Y2ZrN3 (P-3m1), at 12 GPa | HSE06 (remark: without LO-TO splitting) | highest Γ-point phonon frequency: 559 cm⁻¹
In4AlPAs4 (R3m), -3% uniaxial strain along [11-20], other dimensions held | PBEsol0 | calculated band gap Eg: 1.59 eV